DFT results

Q: What does HSE06 give for inverse Heusler Fe$_2$NiGa (cell parameters taken from Fe$_2$NiSi)?
A: The DOS within ~0.2 eV of E$_F$ is 0.408 states/eV per atom, the degree of spin polarisation around E$_F$ is -37.48 % and the max. atomic spin moment m$_s$ is 3.087 μB.

Task: estimate the r2SCAN result for Ge$_3$Si$_2$C [P3m1] ((10$\bar{1}$0)-plane biaxial strain: +0.5%).
Answer: frequency of the lowest Γ-point optical mode (negative values denote imaginary frequencies) 77.50 cm⁻¹

Task: estimate the PBEsol result for Pd2Cd5Cu [Cmmm] (on the lattice of Pd2Cd5Au).
Answer: DOS within ~0.2 eV of E$_F$ 0.333 states/eV per atom

Task: estimate the HSE12 result for WMn$_2$Ga [Fm$\bar{3}$m].
Answer: frequency of the lowest Γ-point optical mode (negative values denote imaginary frequencies) 148.1 cm⁻¹

Q: What does HSE06 give for RbZn$_4$P$_2$Bi [R$\bar{3}$m]?
A: The enthalpy of formation is -0.2 eV atom⁻¹.

Task: estimate the HSE06 result for CdAlSiN$_3$ [P2$_1$].
Answer: distance from aluminum to the closest atom in its first coordination shell 1.859 Å and distance from aluminum to the furthest atom in its first coordination sphere 1.914 Å

Task: estimate the HSE06 result for TiTaAl$_4$ [Amm2].
Answer: average volume per atom 16 Å³/atom

Q: What does r2SCAN give for Cd$_3$Hg$_3$Se$_2$Te$_4$ [Cm] (remark: doubtful: the gap is so narrow that the bands may be inverted)?
A: The hole eff. mass (directional harmonic avg.) is 0.074 mₑ.

Task: estimate the r2SCAN result for Sc2Ni3Pt [R-3m].
Answer: enthalpy of formation -0.7 eV atom⁻¹

Q: What does r2SCAN+D3(BJ) give for Ti4S5Te3 [P3m1] (+2.4% uniaxial strain along [11-20])?
A: The DOS within ~0.4 eV of E$_F$ is 0.480 states/eV per atom, the strain energy is 3.539 meV per atom and the uniaxial stress (+ tensile, − compressive) is 2.289 GPa.

Task: estimate the MACE-MPA-0 (machine-learned potential) result for Ca$_3$Sc$_2$O$_6$ [I4/mmm].
Answer: enthalpy of formation -3.2 eV atom⁻¹

Q: What does r2SCAN give for TlO$_3$Cl [R3m]?
A: The average ε$_∞$ is 3.225, the long-wavelength index of refraction (isotropic average) is 1.796 and the birefringence (n$_e$ − n$_o$) is -0.132.